Calculated properties

Task: estimate the r²SCAN result for Au1 S3 Se4 Y8 in R-3m, #166.
Answer: states at Fermi level with spin-orbit coupling 0.50 per eV per atom

Q: What does r²SCAN give for AuTi3S6 in R-3?
A: The states at Fermi level with spin-orbit coupling is 0.35 per eV per atom.

Task: estimate the r²SCAN result for Mo2 Nb3 Ta4 in P-1, #2.
Answer: states at Fermi level with spin-orbit coupling 1.03 per eV per atom

Task: estimate the r²SCAN result for Ce1 Ir2 P2 Pu1 in P-3m1, #164.
Answer: states at Fermi level with spin-orbit coupling 0.38 per eV per atom

Q: What does r²SCAN give for SrAu2InAl in I-4m2?
A: The states at Fermi level with spin-orbit coupling is 0.51 per eV per atom.

Q: What does r²SCAN+rVV10 give for MnTa2Se5 in Cmcm?
A: The states at Fermi level with spin-orbit coupling is 0.27 per eV per atom.

Q: What does r²SCAN give for Al1 Ir2 La2 in C2/c, #15?
A: The states at Fermi level with spin-orbit coupling is 0.37 per eV per atom and the cohesive energy with spin-orbit coupling is 5.68 eV/atom.

Q: What does r²SCAN give for Ag1 F3 Tl1 in Pm-3m, #221?
A: The states at Fermi level with spin-orbit coupling is 0.28 per eV per atom.

Task: estimate the r²SCAN result for Sb2 Si2 Ti5 in Cmce, #64.
Answer: states at Fermi level with spin-orbit coupling 0.63 per eV per atom

Task: estimate the r²SCAN result for Ir2 La4 Pd1 in C2/m, #12.
Answer: states at Fermi level with spin-orbit coupling 0.82 per eV per atom

Q: What does r²SCAN give for Au1 Rh5 Zn6 in Immm, #71?
A: The states at Fermi level with spin-orbit coupling is 0.37 per eV per atom.

Task: estimate the r²SCAN result for In1 Mg6 Sn1 in P-6m2, #187.
Answer: states at Fermi level with spin-orbit coupling 0.34 per eV per atom